LDA run on hexagonal ZnCaSi (P6_3/mmc) finished: enthalpy of formation = -0.50 eV atom⁻¹